Simulation summary

Within HSE06, BaSrGe4P4 (P2/m) (remark: doubtful: it includes the strain energy of another functional's geometry) is found to have an energy of mixing ΔE_mix (reference states: SrGe2P2 and BaGe2P2, both in space group R-3m) of 2.329 meV atom⁻¹.